Simulation summary

Calculations on the gas-phase ion-pair formation e⁻ + AlCl3(PMe3) → AlCl2(PMe3)⁺ + Cl⁻ + e⁻ with CCSD(T)//ωB97X-D3(BJ) (remark: not checked against measurements) yield a reaction threshold energy from thermochemistry at 0 K of 7.41 eV. With RPBE on rescaled r²SCAN geometries, we obtain for the Bᵢ defect in Ti₂CN (I4₁/amd) (p(B₂H₆) = p(H₂) = 1 bar, assuming no compound formation) (remark: not checked against measurements) a log10 of the boron solubility (atoms per host atom) at 100 °C of -38.5, a log10 of the boron solubility (atoms per host atom) at 400 °C of -19.0 and a log10 of the boron solubility (atoms per host atom) at 800 °C of -9.9. Calculations on a C atom (bonded to O and W; one of 6 alike) of intact adsorbed W(CO)6 on amorphous Al2O3 with 7.2 F per nm² (coverage 0.90 per nm²) with r²SCAN on r²SCAN+rVV10 geometries (remark: one small patch, and a learned potential made the glass; the surface is metastable, as it has a lower form) yield a net Bader charge of the carbon atom in the ground state of 0.88 e, a QTAIM charge of C in the presence of the core hole, including the hole's charge of 0.34 e, an adsorbate Bader electron gain in the core-hole state (overstates charge transfer) of 0.06 and an initial-state ΔBE(C 1s) range across like atoms (max − min) of 0.55 eV. With r2SCAN, we obtain for the Hᵢ–V_N complex in beta-silicon nitride (P6₃/m) (3-fold Si-coordinated N site, mean distance 1.73 Å, total magnetic moment 0 μB for q = +2 and 1 μB for q = +1) (remark: one charge is never the lowest (negative U); such values missed their lab check) an energy released on relaxing charge state +2 from the equilibrium geometry of charge state +1 to its own of 1.47 eV, a HR factor, q = +2, starting at the q = +1 geometry of 43, a ħω_eff, charge state q = +2, along the +2/+1 configuration coordinate of 31 meV, an energy released on relaxing charge state +1 from the equilibrium geometry of charge state +2 to its own of 1.18 eV, a HR factor, q = +1, starting at the q = +2 geometry of 29 and a ħω_eff, charge state q = +1, along the +2/+1 configuration coordinate of 36 meV. With ωB97X-D3(BJ), we obtain for the transition state of the gas-phase protolysis Ti(CH3)2Cp2 + N2H4 → Ti(NH2NH)(CH3)Cp2 + CH4 (singlet-state reaction) a r_H–C (forming bond) of 1.45 Å and a Mayer bond order of the forming H-C bond of 0.53. Calculations on a regular Zn atom (as a self-trapping site) near the interface of amorphous HfO2 on amorphous InGaZn4O7 (a-InGaZn₄O₇ side, 6.8 Å from interface 1, site with 4 O nearest neighbors) with HISS (remark: one site in one model; shallow levels aren't counted) yield a thermodynamically stable charge state for all Fermi levels in the gap of amorphous InGaZn₄O₇ of 0.00 e. Calculations on the second intermediate in the aqueous cleavage of the Si-N bond of Si(NH2)(OH)2-N(SiH3)2 (a cluster model of silicon nitride) by HF with H3PO4 (3 further explicit waters, etchant at 1 mol/L, its parts already together, associative path; at this point: adduct) with B3LYP-D4/C-PCM yield a length of the Si–N bond to the leaving group of 1.975 Å, a Si-F bond length (entering group) of 1.637 Å and a bond angle between the newly attached and departing groups of 87 degrees. Calculations on the C_Ta defect in ferroelectric strontium bismuth tantalate (chemical potentials referenced to the elemental phases) with r²SCAN with HSE06 band edges (remark: not checked against measurements) yield an E_form (E_F at midgap) of 8.32 eV and a favored charge state for the Fermi level at the gap center of -1 e. With LAK on r²SCAN geometries, we obtain for an In atom (bonded to 6 O; 3.28 Å from the defect) at an O vacancy holding two H (charge 0; as two H on metals; the missing O was bonded to 1 In and 2 Ga; nearest metals Ga at 2.0 Å, Ga at 2.2 Å, In at 2.7 Å, In at 3.4 Å and In at 3.6 Å) in amorphous multicomponent oxide with In, Ga and Zn cations in a mole ratio of 3:1:1 (remark: such values missed their lab check, which had only other elements; a learned potential made the glass) a ¹¹⁵In nuclear quadrupole coupling constant (C_Q) of 160 MHz. With r²SCAN on HSE06 geometries, we obtain for the V_Mg–Ti_Mg complex in magnesium oxide (charge +2, spin 1, about C2v symmetry, nucleus: O with 6 Mg at 2.08 to 2.14 Å, 2.95 Å from the atom with the most spin, mean of 4 alike) (remark: HSE06, which gave the structure, may spread the hole too far; in a test radical the isotropic part was over 25% off the all-electron value) an isotropic ¹⁷O hyperfine constant A_iso of -1.89 MHz and a ¹⁷O anisotropic HFCC A_aniso (A∥ = A_iso + 2A_aniso) of -2.96 MHz. With RPBE//rev-vdW-DF2, we obtain for the reaction CH₂CHCH₂* + O* → CH₂CHCH* + OH* on the Pt(111) surface a ΔE‡ from the separately adsorbed reactants of 1.47 eV. With BEEF-vdW + harmonic transition-state theory on rescaled rev-vdW-DF2 geometries and vibrations, we obtain for out-diffusion of O at Si-terminated C49-TiSi₂(021) (axes a < c < b, the most weakly bound atom of an adsorbed layer of 4.9 O atoms/nm² (4 per cell), with the others left on the surface, from its most stable site 2.37 to 4.73 Å deep to that up to 2.37 Å deep) (remark: not checked against measurements; the real surface would probably be partly covered by its own adatoms) a lg(k/s⁻¹) at 200 °C of 6.9, a lg(k/s⁻¹) at 300 °C of 8.0 and a lg(k/s⁻¹) at 400 °C of 8.7. Calculations on a free-standing 1.25 nm diameter [0001] nanowire of Re (P63/mmc) (37 atoms per repeat, 300 K, current along the wire) with r2SCAN (remark: not checked against measurements) yield a conductance in the ballistic limit of 11.5 G₀, a ballistic conductance per unit cross-sectional area of 0.734 ×10¹⁵ S/m², a (G_bal/A)/(G_bal/A)_bulk of 0.486 and a conductivity relative to bulk at the same constant relaxation time of 0.270. Calculations on MoO₂Br(ads) → MoO₂(ads) + Br(ads) on Si-terminated Mo₅Si₃(110) with r²SCAN+rVV10//rev-vdW-DF2 (remark: this method puts whole depositions too far uphill) yield a reaction energy with each species adsorbed separately of 0.11 eV. Calculations on the aqueous cleavage of the Si-Si bond of SiF₂-Si on an edge of a ten-atom silicon cage capped with H, as on a (100) face (a cluster model of silicon), by OH⁻ with N(CH₃)₄⁺ (extra explicit H2O: 3, etchant: 1 mol/L, preassociated, mechanism: associative, path: alternative to lowest found) with ωB97M-V/C-PCM//B3LYP-D4 (remark: this method missed its lab check; rough, as a constrained structure stands in for a saddle) yield an activation free energy at 25 °C (largest rise from the reactants or any earlier minimum) of 40.4 kJ/mol. Calculations on GaInSe₃ monolayer, α-In₂Se₃ structure, selenium-gallium-selenium-indium-selenium from the bottom (the polar form is the one with its fourfold metal below, lowest form kept from a search in a 1×1 cell, on the polar form's lattice, space group P3m1) with r²SCAN+rVV10 (remark: not checked against measurements; only roughly relaxed, and may have returned to the polar or another known form) yield a total energy minus that of the polar structure of 6.00 meV per 5-atom cell, a magnitude of the vacuum-level difference across it of 1.37 V and a thickness t between the top and bottom planes of atoms of 6.47 Å. With DD-r²SCAN, we obtain for the La_Hf–F_O complex in hafnon (hafnium silicate) (energetically preferred configuration in each charge state) (remark: not checked against measurements) a charge-state +1 relaxation volume, Fermi level pinned to the valence band edge of 18.3 Å³ and a ΔV_rel (q = +1, E_F = E_C) of 22.2 Å³. Calculations on fluorine substituting for oxygen in amorphous indium gallium oxide with In:Ga = 3:1 (O site originally coordinated by Ga (1.85 Å) and three In (2.17, 2.31 and 2.32 Å)) with HSE06 (remark: a learned potential made the glass; not checked against measurements; one site in one model) yield a Fermi level, counted upwards from the conduction band minimum, at which the ion takes two electrons and parts into a neutral O vacancy and a distant ion (charge +1) of 0.92 eV. With r²SCAN + T-matrix and Boltzmann transport, we obtain for S on O's site in β-Ga2O3 (C2/m) (threefold (two octahedral Ga neighbors) O site, charge +2, S relaxed off the site, no free-carrier scattering, 1e20 defects/cm³, averaged over directions) (remark: this method missed its lab check on dopants that give free carriers; the defect's scattering is probably a little low) a phonon thermal conductivity k_ph at room temperature for a Casimir length of 20 nm of 5.04 W/(m·K), a phonon thermal conductivity k_ph at room temperature for a Casimir length of 100 nm of 7.82 W/(m·K) and a phonon thermal conductivity k_ph at room temperature for a Casimir length of 1000 nm of 11.8 W/(m·K). With PBE0-D3(BJ)//ωB97X-D3(BJ), we obtain for the gas-phase oxidative addition RhCp + HF → RhHCpF (remark: the same calculation in ωB97M-V missed its lab check on activation energies) an activation enthalpy at 298 K relative to the separated reactants on the singlet surface of 23.0 kJ/mol. Calculations on RuCl₂(CO)₃ adsorption on the Ru/Si-terminated CsCl-type RuSi(110) surface bearing 10.3 H per nm² (surface cell area 0.97 nm²) with rev-vdW-DF2 yield a Ru–Cl bond length in the adsorbate of 2.50 Å. Calculations on an extra Mo atom in amorphous GeS2 (charge +4, Fermi level at mid-gap, mean over cells' lowest sites) with PBEsol on r²SCAN geometries (remark: not checked against measurements; a learned potential made the glass; the guest binds to a flaw of the glass in some cells) yield an insertion energy relative to bulk Mo of 3.35 eV and a solution energy relative to a free Mo atom of -3.77 eV. Calculations on the gas-phase abstraction Ru(CH3)Cp(CO)2 + CH3 → Ru(CH2)Cp(CO)2 + CH4 with ωB97X-D3(BJ) yield an entropy of activation at 298 K and 1 bar (doublet pathway, from separated reactants) of -134.4 J/(mol K) and a ΔE_ZPE (doublet TS minus separated reactants) of -2.5 kJ/mol. Calculations on thermal atomic layer deposition of Ni on Ni(111) using Ni(CH₂CHCH₂)₂, O₂ and H₂, pulsed in that order (doses: 10 Pa for 2 s then 100 Pa for 10 s then 100 Pa for 10 s, with 5 s purges) with a mean-field microkinetic model on RPBE//rev-vdW-DF2 (worse than guessing on published processes) (remark: this model missed its lab check; the model has no sink for the precursor's carbon, so any that stays limits growth; no growth of Ni; that may be false, as this functional puts deposition too far uphill) yield a net areal density of Ni atoms added per cycle at 100 °C of 0.00 atoms/nm², a net areal density of Ni atoms added per cycle at 200 °C of 0.0061 atoms/nm², a net areal density of Ni atoms added per cycle at 300 °C of 0.019 atoms/nm² and a net areal density of Ni atoms added per cycle at 400 °C of 0.045 atoms/nm².